Relaxed structures from a DFT study of interstitial O near the interface of Al2SiO5 on GaN(0001)

They can include metastable forms and reference structures, such as a clean host or a free molecule. Learned potentials proposed many of the starting structures, and made any amorphous part.

A periodic cell (Al30Ga75H4N75O77Si15), relaxed in r2SCAN:
276
Lattice="11.4785 0 0 -0.4415 11.47 0 0.5053 -0.5656 23.5528" pbc="T T T"
N 3.591 0.924 0.043
N 8.101 5.527 0.023
N 10.292 7.831 0.047
N 1.012 10.125 0.038
N 0.474 1.657 0.061
N 2.686 3.947 0.056
N 9.397 10.867 0.071
N 4.956 6.285 0.414
Ga 8.472 0.719 0.497
Ga 5.394 1.473 0.506
Ga 3.574 7.589 0.455
Ga 7.569 3.724 0.55
Ga 4.489 4.439 0.566
Ga 1.434 5.292 0.634
Ga 9.89 5.993 0.619
Ga 6.774 6.839 0.557
Ga 5.867 9.819 0.563
Ga 2.825 10.563 0.621
Ga 2.245 2.188 0.707
Ga 10.696 2.999 0.656
Ga 0.589 8.322 0.668
Ga 8.947 9.075 0.716
Ga -0.318 11.371 0.724
N 3.473 7.69 2.379
N 8.475 0.679 2.478
N 5.412 1.422 2.483
N 7.604 3.732 2.514
N 4.507 4.402 2.531
Ga 4.925 6.316 2.549
N 6.821 6.814 2.529
N 5.846 9.853 2.527
N 2.291 2.198 2.627
N 10.697 2.977 2.598
N 1.449 5.298 2.585
N 9.845 6.024 2.569
N 0.538 8.332 2.596
N 8.942 9.098 2.631
N 2.755 10.638 2.57
N -0.342 11.375 2.639
Ga 6.72 0.159 3.173
Ga 3.648 0.933 3.207
Ga 8.916 2.46 3.177
Ga 5.843 3.211 3.178
Ga 2.773 4.004 3.223
Ga 11.166 4.764 3.222
Ga 8.058 5.518 3.19
Ga 10.265 7.811 3.236
Ga 7.154 8.564 3.217
Ga 4.062 9.32 3.191
Ga 1.006 10.107 3.244
Ga 9.355 10.887 3.225
Ga 0.534 1.695 3.258
Ga 1.901 7.077 3.25
O 4.482 6.711 4.322
N 6.732 0.152 5.138
N 8.934 2.451 5.137
N 5.857 3.186 5.139
N 3.635 0.937 5.17
N 0.542 1.688 5.205
N 2.757 3.986 5.181
N 11.169 4.748 5.17
N 8.088 5.502 5.152
N 1.841 7.073 5.208
N 10.259 7.823 5.187
N 7.16 8.575 5.173
N 4.061 9.374 5.169
N 0.987 10.119 5.197
N 9.369 10.881 5.175
N 5.028 6.211 5.583
Ga 11.574 -0.095 5.839
Ga 8.487 0.678 5.799
Ga 5.407 1.42 5.79
Ga 2.311 2.205 5.825
Ga 10.695 2.971 5.795
Ga 7.61 3.724 5.781
Ga 1.451 5.277 5.817
Ga 9.847 6.023 5.79
Ga 6.811 6.794 5.847
Ga 0.538 8.345 5.846
Ga 8.925 9.096 5.808
Ga 5.827 9.843 5.808
Ga 2.75 10.631 5.837
Ga 4.521 4.404 5.854
Ga 3.59 7.619 5.862
N 5.389 1.442 7.742
N 10.701 2.97 7.749
N 7.609 3.723 7.739
N 9.844 6.03 7.738
N 11.567 -0.102 7.808
N 8.5 0.677 7.753
N 2.304 2.197 7.797
N 4.509 4.467 7.8
N 1.445 5.272 7.768
N 6.744 6.791 7.794
N 3.621 7.583 7.815
N 0.559 8.358 7.804
N 8.932 9.089 7.766
N 5.828 9.853 7.767
N 2.743 10.617 7.807
Ga 8.072 5.515 8.345
Ga 6.722 0.179 8.36
Ga 3.643 0.92 8.424
Ga 0.524 1.688 8.405
Ga 8.943 2.462 8.383
Ga 5.838 3.221 8.396
Ga 2.749 3.993 8.423
Ga 11.161 4.751 8.372
Ga 4.944 6.278 8.393
Ga 1.876 7.058 8.427
Ga 10.271 7.818 8.385
Ga 7.163 8.579 8.402
Ga 9.352 10.86 8.436
Ga 4.066 9.336 8.465
Ga 0.989 10.134 8.491
N 6.715 0.215 10.286
N 8.953 2.478 10.346
N 5.826 3.247 10.338
N 11.169 4.745 10.325
N 8.083 5.534 10.269
N 10.307 7.806 10.327
N 7.15 8.566 10.342
N 3.64 0.911 10.396
N 0.504 1.682 10.374
N 2.736 3.995 10.387
N 4.939 6.255 10.368
N 1.889 7.049 10.359
N 4.071 9.302 10.418
N 9.311 10.848 10.417
N 0.979 10.163 10.515
Ga 2.287 2.195 10.9
Ga 7.606 3.78 10.869
Ga 9.837 6.031 10.873
Ga 6.716 6.767 10.899
Ga 5.847 9.877 10.925
Ga 8.444 0.703 10.972
Ga 5.405 1.451 10.954
Ga 10.7 2.996 10.985
Ga 4.506 4.501 11.038
Ga 1.433 5.291 10.975
Ga 0.58 8.317 10.974
Ga 8.915 9.014 11.035
Ga 11.484 -0.073 11.063
Ga 3.644 7.516 11.125
Ga 2.814 10.594 11.137
H 9.054 8.68 12.518
O 5.996 10.345 12.635
O 7.572 3.824 12.716
O 9.792 5.67 12.721
O 6.831 6.404 12.692
O 8.348 1.075 12.841
O 5.45 1.805 12.816
O 2.232 2.075 12.766
O 0.964 8.184 12.796
O 11.078 0.363 12.918
O 11.101 3.149 12.897
O 4.162 4.163 12.905
O 1.178 5.461 12.871
O 3.566 7.086 12.91
O 3.301 10.498 12.91
Al 7.11 2.252 13.408
Al 0.609 1.766 13.52
Al 11.143 4.825 13.491
Al 8.183 5.431 13.507
Al 3.865 2.248 13.606
Al 2.128 6.688 13.785
Al 9.498 0.178 13.904
O 8.124 10.093 14.043
Si 6.438 10.078 14.121
Si 0.546 8.843 14.218
Al 6.351 7.048 14.296
Si 4.261 4.784 14.427
Si 2.862 10.83 14.405
O 10.488 8.918 14.51
O 1.325 10.234 14.457
O 8.129 7.044 14.62
O 3.455 0.931 14.701
O 5.931 8.65 14.659
O 8.712 4.487 14.896
O 5.535 5.617 14.857
Al 8.829 8.639 14.867
O 7.131 2.365 15.079
O 4.085 3.273 15.125
O 2.917 5.511 15.07
O 1.14 7.557 15.116
O 6.457 -0.277 15.177
O 0.764 1.696 15.194
O 11.185 5.232 15.265
O 9.714 0.731 15.494
O 3.537 10.289 15.859
Si 9.751 4.746 16.02
Al 0.081 6.748 16.451
O 8.625 9.202 16.456
Al 1.021 0.788 16.576
Si 6.656 2.426 16.558
Al 5.587 -0.352 16.657
Al 3.575 2.378 16.695
O 5.278 1.53 16.832
O 10.085 3.349 16.829
O 1.748 3.495 16.903
Al 2.744 5.028 16.903
O 0.729 10.547 16.888
Al 9.465 1.38 17.026
O 9.704 6.106 16.952
O 6.583 3.896 17.166
O 2.648 0.966 17.31
O 1.457 6.166 17.415
Al 2.633 10.638 17.407
O 7.742 1.612 17.537
O 3.888 6.635 17.546
O 11.144 8.12 17.463
O 6.746 6.824 17.576
Al 11.702 3.229 17.663
O 3.957 3.877 17.716
O 6.532 10.164 17.773
O 11.294 1.386 17.884
Si 8.137 9.708 17.854
Si 0.375 9.409 18.005
O 9.354 -0.28 18.248
Al 8.439 6.752 18.185
O 2.017 9.052 18.207
O 4.193 10.824 18.223
Si 5.331 6.951 18.307
Al 2.435 7.319 18.401
Al 5.517 4.058 18.51
O 8.404 8.44 18.853
O 11.307 4.138 19.09
O 4.973 8.295 19.141
Al 5.422 10.046 19.19
O 11.229 10.199 19.232
Al 10.735 0.157 19.262
O 8.791 5.314 19.256
Al 7.533 1.792 19.397
O 9.18 2.557 19.386
O 5.399 5.631 19.358
O 6.181 2.888 19.632
Si 9.765 4.102 19.619
O 7.106 0.159 20.015
O 2.176 6.923 20.012
O 10.673 0.91 20.909
O 5.386 9.992 21.025
Al 5.665 5.951 21.105
O 10.145 3.824 21.248
O 1.75 -0.381 21.302
O 7.686 2.131 21.317
O 1.405 2.553 21.291
O 2.366 4.694 21.276
O 9.425 7.282 21.267
O 6.386 7.514 21.271
O 2.941 9.032 21.336
O 8.071 9.87 21.304
O 4.59 2.485 21.402
O 0.337 6.019 21.433
O 0.266 8.626 21.435
Si 6.187 2.936 21.527
Si 2.427 6.321 21.476
O 4.103 6.652 21.546
Si 6.774 10.797 21.462
Al 9.45 2.165 21.55
Al 0.481 4.22 21.572
O 6.443 4.532 21.587
Al 7.975 8.15 21.634
Al 4.61 8.462 21.569
Al 0.828 0.977 21.762
Al 3.052 3.157 21.771
Si 10.905 7.298 21.846
Si 1.538 9.584 21.817
H 4.047 0.37 22.575
H 8.622 4.965 22.556
H 9.907 10.228 22.605
N 7.192 -0.346 23.231
N 2.295 6.518 23.317
N 9.474 1.931 23.432
N 6.316 2.666 23.4
N 11.706 4.163 23.505
N 7.765 8.054 23.532
N 4.65 8.778 23.458

A periodic cell (Al30Ga75H4N75O77Si15), relaxed in r2SCAN:
276
Lattice="11.4785 0 0 -0.4415 11.47 0 0.5053 -0.5656 23.5528" pbc="T T T"
N 0.454 1.654 0.02
N 10.283 7.838 0.043
N 7.24 8.609 0.036
N 0.996 10.141 0.029
N 2.693 3.963 0.073
N 8.066 5.549 0.071
N 9.383 10.865 0.077
Ga 8.461 0.713 0.511
Ga 5.393 1.49 0.485
Ga 4.554 4.525 0.494
Ga 1.358 5.341 0.476
Ga 3.637 7.529 0.526
Ga 2.241 2.132 0.59
Ga 10.699 3.011 0.632
Ga 7.577 3.73 0.554
Ga 9.873 5.995 0.588
Ga 6.698 6.83 0.619
Ga 0.58 8.337 0.643
Ga 5.85 9.829 0.563
Ga 2.823 10.541 0.584
Ga 8.942 9.072 0.718
Ga -0.333 11.378 0.714
N 1.356 5.372 2.381
N 8.479 0.687 2.488
N 5.404 1.442 2.468
N 2.307 2.149 2.516
N 7.607 3.735 2.517
N 4.559 4.497 2.466
N 3.614 7.545 2.524
N 5.849 9.877 2.528
N 2.766 10.609 2.546
N 10.714 2.99 2.583
N 9.822 6.037 2.554
N 6.717 6.807 2.577
N 0.563 8.341 2.578
N 8.95 9.099 2.635
N -0.337 11.391 2.632
Ga 2.729 4.021 2.696
Ga 6.721 0.183 3.172
Ga 3.653 0.92 3.185
Ga 0.56 1.718 3.244
Ga 8.933 2.47 3.172
Ga 5.839 3.223 3.157
Ga 11.169 4.783 3.205
Ga 8.049 5.526 3.177
Ga 4.939 6.271 3.168
Ga 1.874 7.039 3.216
Ga 10.278 7.812 3.225
Ga 7.159 8.589 3.204
Ga 4.081 9.325 3.175
Ga 1.008 10.117 3.232
Ga 9.362 10.897 3.226
O 2.261 4.384 4.42
N 6.729 0.178 5.135
N 3.649 0.894 5.15
N 8.953 2.459 5.131
N 5.869 3.217 5.119
N 8.038 5.526 5.14
N 4.943 6.267 5.132
N 4.082 9.325 5.141
N 0.566 1.701 5.197
N 11.113 4.781 5.169
N 1.855 7.085 5.18
N 10.267 7.833 5.178
N 7.16 8.591 5.158
N 0.992 10.13 5.184
N 9.372 10.89 5.172
N 2.837 3.896 5.668
Ga 11.576 -0.085 5.834
Ga 8.492 0.69 5.796
Ga 5.399 1.449 5.785
Ga 10.712 2.988 5.795
Ga 7.628 3.729 5.768
Ga 9.796 6.047 5.787
Ga 6.705 6.802 5.771
Ga 3.637 7.546 5.803
Ga 0.55 8.36 5.834
Ga 8.928 9.101 5.798
Ga 5.833 9.861 5.791
Ga 2.77 10.589 5.823
Ga 2.322 2.09 5.918
Ga 4.62 4.507 5.864
Ga 1.355 5.345 5.874
N 8.504 0.688 7.748
N 5.386 1.458 7.738
N 7.614 3.73 7.727
N 9.823 6.045 7.734
N 6.704 6.8 7.725
N 5.83 9.866 7.747
N 11.568 -0.094 7.804
N 10.711 2.98 7.751
N 4.549 4.512 7.806
N 1.408 5.306 7.818
N 3.647 7.553 7.753
N 0.567 8.367 7.793
N 8.933 9.096 7.755
N 2.756 10.604 7.794
N 2.311 2.158 7.874
Ga 6.725 0.193 8.35
Ga 8.048 5.536 8.321
Ga 0.517 1.69 8.437
Ga 8.948 2.473 8.383
Ga 5.847 3.233 8.402
Ga 2.753 4.008 8.382
Ga 11.135 4.765 8.397
Ga 4.953 6.289 8.439
Ga 1.889 7.078 8.429
Ga 10.275 7.827 8.378
Ga 7.16 8.58 8.368
Ga 4.077 9.318 8.436
Ga 9.353 10.866 8.435
Ga 3.661 0.897 8.457
Ga 0.993 10.143 8.486
N 8.075 5.551 10.249
N 6.72 0.224 10.274
N 8.953 2.49 10.346
N 5.828 3.255 10.343
N 11.161 4.756 10.344
N 10.31 7.817 10.319
N 7.15 8.568 10.309
N 3.651 0.904 10.42
N 0.499 1.692 10.395
N 2.745 4.007 10.37
N 4.944 6.267 10.393
N 1.905 7.066 10.358
N 4.077 9.297 10.391
N 9.315 10.857 10.419
N 0.984 10.174 10.507
Ga 2.294 2.207 10.894
Ga 7.608 3.797 10.87
Ga 9.829 6.047 10.877
Ga 6.723 6.782 10.913
Ga 5.852 9.882 10.903
Ga 8.445 0.713 10.975
Ga 5.415 1.457 10.963
Ga 10.696 3.007 11.007
Ga 1.439 5.301 10.971
Ga 0.584 8.327 10.967
Ga 8.911 9.021 11.021
Ga 11.488 -0.065 11.077
Ga 4.503 4.505 11.053
Ga 3.648 7.529 11.146
Ga 2.823 10.583 11.141
H 9.01 8.658 12.502
O 6.025 10.352 12.611
O 7.585 3.842 12.717
O 9.795 5.692 12.726
O 6.847 6.417 12.7
O 8.353 1.095 12.844
O 5.458 1.819 12.817
O 2.236 2.103 12.759
O 0.965 8.188 12.778
O 11.089 0.38 12.93
O 11.098 3.167 12.909
O 4.167 4.169 12.928
O 1.194 5.464 12.877
O 3.581 7.09 12.925
O 3.317 10.41 12.905
Al 7.114 2.272 13.412
Al 0.622 1.79 13.529
Al 11.147 4.846 13.501
Al 8.195 5.439 13.529
Al 3.867 2.249 13.614
Al 2.155 6.672 13.807
Al 9.507 0.205 13.912
O 8.144 10.113 14.033
Si 6.455 10.094 14.105
Si 0.555 8.837 14.202
Al 6.352 7.055 14.303
O 1.329 10.228 14.45
Si 2.876 10.798 14.39
Si 4.277 4.775 14.459
O 10.496 8.89 14.492
O 3.466 0.896 14.647
O 8.128 7.046 14.643
O 5.949 8.666 14.641
O 8.76 4.486 14.903
O 5.56 5.609 14.865
Al 8.836 8.646 14.863
O 7.102 2.423 15.078
O 4.08 3.262 15.148
O 2.949 5.524 15.114
O 1.167 7.563 15.104
O 6.468 -0.26 15.158
O 0.8 1.754 15.202
O 11.204 5.266 15.274
O 9.733 0.792 15.489
O 3.551 10.284 15.855
Si 9.778 4.778 16.043
Al 0.1 6.777 16.443
O 8.642 9.255 16.434
Al 1.058 0.841 16.58
Si 6.661 2.449 16.569
Al 5.611 -0.357 16.652
O 5.291 1.539 16.839
Al 3.62 2.421 16.762
O 10.128 3.405 16.89
O 0.755 10.595 16.883
Al 9.488 1.413 17.036
O 1.777 3.533 16.999
Al 2.786 5.067 16.975
O 9.71 6.141 16.961
O 6.618 3.902 17.218
O 2.684 0.997 17.311
O 1.463 6.197 17.427
O 11.162 8.166 17.421
Al 2.655 10.66 17.401
O 7.749 1.59 17.502
Al 0.251 3.258 17.746
O 3.894 6.629 17.688
O 6.716 6.809 17.708
O 4.016 3.907 17.757
Si 8.142 9.722 17.839
O 6.527 10.144 17.752
O 11.318 1.408 17.896
Si 0.388 9.445 17.984
O 9.352 -0.257 18.248
Al 8.433 6.757 18.221
O 2.026 9.083 18.204
O 4.21 10.831 18.222
Al 2.414 7.352 18.439
Si 5.33 6.92 18.506
Al 5.575 4.093 18.589
O 8.432 8.463 18.832
O 11.328 4.089 19.236
O 8.817 5.306 19.244
Al 5.442 10.081 19.216
O 11.234 10.214 19.219
Al 10.74 0.169 19.252
O 9.168 2.529 19.339
O 4.97 8.321 19.266
Al 7.548 1.712 19.358
O 5.411 5.602 19.531
O 6.213 2.815 19.625
Si 9.722 4.067 19.643
O 7.076 0.077 19.956
O 2.054 6.975 20.037
O 10.674 0.91 20.904
O 5.349 10.029 21.086
O 1.755 -0.378 21.281
O 7.69 1.97 21.305
O 1.429 2.557 21.255
O 10.046 3.787 21.271
O 2.321 4.736 21.278
O 9.378 7.318 21.28
O 6.364 7.511 21.327
O 8.049 9.873 21.337
O 4.617 2.649 21.394
Al 0.422 4.226 21.445
O 0.223 6.006 21.41
O 0.237 8.641 21.442
O 2.935 9.036 21.357
Si 6.26 2.935 21.476
O 6.72 4.479 21.478
Al 5.696 5.882 21.472
Si 2.45 6.367 21.461
O 4.075 6.676 21.457
Al 4.619 8.437 21.518
Si 6.755 10.807 21.476
Al 9.437 2.119 21.583
Al 0.837 0.986 21.723
Al 7.933 8.156 21.687
Al 3.045 3.213 21.761
Si 10.866 7.308 21.833
Si 1.523 9.586 21.805
H 4.096 0.298 22.507
H 8.528 4.987 22.603
H 9.891 10.227 22.611
N 7.185 -0.344 23.252
N 2.311 6.556 23.301
N 6.336 2.675 23.377
N 11.654 4.152 23.414
N 4.116 0.332 23.528
N 9.467 1.92 23.455
N 5.483 5.732 23.488
N 4.636 8.728 23.487

A periodic cell (Al30Ga75H4N75O77Si15, charge -2), relaxed in r2SCAN:
276
Lattice="11.4785 0 0 -0.4415 11.47 0 0.5053 -0.5656 23.5528" pbc="T T T"
N 3.579 0.902 0.02
N 0.467 1.641 0.046
N 2.682 3.947 0.015
N 10.277 7.811 0.044
N 0.988 10.105 0.04
N 8.043 5.528 0.065
N 7.227 8.584 0.051
N 9.378 10.842 0.086
Ga 4.544 4.496 0.447
Ga 8.449 0.68 0.536
Ga 5.378 1.476 0.486
Ga 1.343 5.292 0.472
Ga 3.63 7.509 0.546
Ga 7.555 3.714 0.563
Ga 9.854 5.97 0.588
Ga 5.836 9.804 0.585
Ga 2.807 10.532 0.612
Ga 2.241 2.182 0.665
Ga 10.692 2.986 0.65
Ga 6.666 6.8 0.659
Ga 0.582 8.29 0.676
Ga 8.935 9.042 0.735
Ga -0.331 11.355 0.73
N 4.615 4.431 2.344
N 1.278 5.3 2.35
N 8.467 0.661 2.501
N 5.398 1.413 2.462
N 7.611 3.716 2.514
N 9.787 6.025 2.546
N 3.611 7.568 2.497
N 5.844 9.863 2.538
N 2.299 2.219 2.61
N 10.686 2.95 2.584
N 6.669 6.781 2.6
N 0.581 8.29 2.601
N 8.944 9.074 2.645
N 2.749 10.617 2.562
N -0.337 11.366 2.642
Ga 2.758 4.094 2.874
Ga 5.833 3.206 3.135
Ga 6.707 0.165 3.188
Ga 3.639 0.927 3.211
Ga 8.914 2.45 3.186
Ga 11.121 4.759 3.177
Ga 8.015 5.524 3.19
Ga 4.818 6.193 3.25
Ga 10.292 7.79 3.237
Ga 7.141 8.553 3.221
Ga 4.068 9.314 3.183
Ga 9.355 10.872 3.239
Ga 0.54 1.697 3.269
Ga 1.946 6.911 3.299
Ga 1.003 10.071 3.255
O 3.056 5.366 4.124
N 6.715 0.195 5.147
N 8.934 2.473 5.142
N 5.814 3.246 5.096
N 11.193 4.767 5.126
N 4.083 9.344 5.147
N 3.632 0.892 5.164
N 0.522 1.674 5.206
N 8.08 5.527 5.15
N 5.048 6.343 5.212
N 10.262 7.836 5.19
N 7.174 8.615 5.171
N 0.976 10.145 5.204
N 9.357 10.89 5.181
N 1.824 7.167 5.261
Ga 8.482 0.7 5.802
Ga 5.373 1.478 5.787
Ga 10.717 3 5.795
Ga 7.584 3.747 5.762
Ga 4.465 4.549 5.767
Ga 1.523 5.284 5.77
Ga 9.86 6.029 5.779
Ga 6.763 6.821 5.812
Ga 3.65 7.554 5.816
Ga 8.928 9.102 5.81
Ga 5.83 9.868 5.8
Ga 2.761 10.586 5.835
Ga 11.555 -0.091 5.853
Ga 2.282 2.07 5.936
Ga 0.533 8.38 5.879
N 2.727 3.838 5.998
N 5.378 1.464 7.743
N 7.621 3.732 7.724
N 9.832 6.044 7.731
N 11.542 -0.109 7.824
N 8.502 0.692 7.758
N 10.713 2.983 7.755
N 4.607 4.552 7.788
N 1.388 5.356 7.801
N 6.742 6.823 7.764
N 3.659 7.564 7.774
N 0.553 8.392 7.837
N 8.934 9.099 7.77
N 5.835 9.875 7.762
N 2.758 10.58 7.809
N 2.268 2.035 7.931
Ga 2.753 3.97 8.094
Ga 8.062 5.536 8.318
Ga 6.719 0.206 8.351
Ga 8.949 2.483 8.376
Ga 5.838 3.256 8.378
Ga 11.165 4.777 8.377
Ga 4.971 6.293 8.427
Ga 1.891 7.079 8.416
Ga 10.274 7.826 8.389
Ga 7.167 8.593 8.388
Ga 4.082 9.312 8.447
Ga 3.659 0.871 8.472
Ga 0.491 1.669 8.461
Ga 0.989 10.154 8.505
Ga 9.341 10.863 8.45
N 6.725 0.231 10.283
N 8.951 2.495 10.349
N 5.834 3.256 10.331
N 2.746 3.999 10.302
N 11.163 4.759 10.342
N 8.082 5.554 10.254
N 10.308 7.821 10.338
N 7.155 8.578 10.333
N 3.659 0.898 10.44
N 0.481 1.689 10.425
N 4.952 6.276 10.396
N 1.914 7.077 10.362
N 4.085 9.306 10.408
N 9.312 10.859 10.442
N 0.983 10.181 10.538
Ga 2.297 2.227 10.848
Ga 7.603 3.803 10.858
Ga 1.467 5.286 10.91
Ga 9.837 6.045 10.87
Ga 6.725 6.783 10.906
Ga 5.855 9.892 10.912
Ga 8.447 0.722 10.984
Ga 5.416 1.468 10.953
Ga 10.694 3.017 11.003
Ga 4.477 4.499 10.982
Ga 0.592 8.324 10.967
Ga 8.913 9.023 11.043
Ga 11.484 -0.062 11.1
Ga 3.658 7.529 11.14
Ga 2.829 10.589 11.151
H 9.021 8.68 12.531
O 6.045 10.361 12.623
O 2.238 2.114 12.74
O 7.589 3.861 12.711
O 9.804 5.707 12.73
O 6.871 6.445 12.703
O 5.46 1.83 12.812
O 0.974 8.193 12.793
O 8.356 1.117 12.862
O 11.098 3.182 12.919
O 4.17 4.183 12.905
O 1.215 5.48 12.853
O 3.599 7.121 12.935
O 3.335 10.413 12.919
O 11.081 0.392 12.962
Al 7.108 2.295 13.4
Al 0.632 1.806 13.513
Al 11.175 4.867 13.469
Al 8.203 5.454 13.518
Al 3.864 2.275 13.588
Al 2.154 6.7 13.781
Al 9.506 0.25 13.954
Si 6.467 10.112 14.117
O 8.156 10.146 14.061
Si 0.566 8.853 14.212
Al 6.364 7.071 14.3
Si 4.275 4.796 14.427
O 1.332 10.254 14.448
Si 2.883 10.822 14.39
O 10.511 8.898 14.519
O 3.469 0.921 14.639
O 8.138 7.07 14.656
O 5.967 8.682 14.658
O 8.734 4.509 14.911
O 5.557 5.628 14.852
Al 8.843 8.67 14.875
O 7.08 2.437 15.066
O 4.075 3.286 15.129
O 2.951 5.544 15.096
O 1.184 7.585 15.117
O 6.465 -0.248 15.171
O 0.805 1.748 15.191
O 11.206 5.29 15.248
O 9.725 0.827 15.543
O 3.549 10.302 15.858
Si 9.786 4.797 16.016
Al 0.111 6.784 16.438
O 8.669 9.29 16.447
Al 1.03 0.806 16.556
Si 6.627 2.439 16.552
Al 5.608 -0.341 16.661
Al 3.577 2.43 16.728
O 5.249 1.544 16.818
O 10.159 3.417 16.838
O 1.805 3.534 16.944
Al 2.808 5.08 16.949
O 0.749 10.567 16.875
O 9.723 6.147 16.952
Al 9.468 1.493 17.085
O 6.612 3.889 17.21
O 2.657 0.989 17.295
O 1.471 6.189 17.418
Al 2.652 10.663 17.401
O 7.688 1.537 17.469
O 11.172 8.148 17.453
Al 0.282 3.248 17.692
O 4.012 3.901 17.749
O 3.893 6.619 17.675
O 6.724 6.793 17.695
O 6.527 10.137 17.762
O 11.336 1.405 17.885
Si 8.146 9.727 17.855
Si 0.393 9.437 17.998
Al 8.44 6.74 18.217
O 2.033 9.08 18.212
O 4.206 10.837 18.227
O 9.331 -0.253 18.301
Al 2.416 7.341 18.445
Si 5.336 6.905 18.49
Al 5.57 4.075 18.582
O 8.436 8.446 18.822
O 9.192 2.495 19.14
O 11.342 4.071 19.178
O 8.829 5.267 19.21
O 4.966 8.31 19.227
Al 5.432 10.065 19.217
O 11.24 10.228 19.218
Al 10.744 0.184 19.254
Al 7.562 1.682 19.335
O 5.411 5.59 19.513
O 6.23 2.793 19.599
Si 9.737 4.013 19.57
O 7.048 0.07 19.976
O 2.03 6.959 20.037
O 10.674 0.902 20.916
O 5.333 10.001 21.081
O 7.752 1.997 21.234
O 1.425 2.528 21.231
O 10.044 3.709 21.194
O 2.3 4.718 21.242
O 1.74 -0.408 21.3
O 4.62 2.657 21.34
O 9.36 7.309 21.283
O 6.35 7.505 21.319
O 8.031 9.847 21.333
Si 6.273 2.925 21.443
Al 0.409 4.2 21.435
O 6.722 4.473 21.446
O 11.648 5.968 21.384
O 4.067 6.663 21.428
O 0.226 8.612 21.441
O 2.92 9.015 21.353
Al 5.692 5.872 21.479
Si 2.45 6.345 21.456
Al 4.602 8.423 21.55
Si 6.738 10.777 21.482
Al 0.846 0.969 21.749
Al 9.456 2.082 21.651
Al 3.041 3.195 21.726
Al 7.917 8.135 21.713
Si 10.849 7.281 21.837
Si 1.51 9.554 21.823
H 4.029 0.322 22.553
H 8.487 4.975 22.598
H 9.886 10.203 22.62
N 7.172 -0.362 23.248
N 6.341 2.638 23.313
N 2.299 6.521 23.285
N 11.623 4.115 23.384
N 9.454 1.89 23.487
N 5.471 5.72 23.454
N 4.621 8.72 23.49
